Calculated properties

ZrNbTa2Ge2 (P4mm, #99) | PET-OMat-S (machine-learned potential) | mean atomic volume 18 A^3/atom